DFT results

We ran WC on Ca₃Mg₂Cu₂P₄ (P-3m1) and found that its calculated band-gap energy is 0.29 eV.

We ran LAK on C₅FeO₅ (C2/c) (at 1.5 GPa) and found that its calculated band-gap energy is 3.75 eV.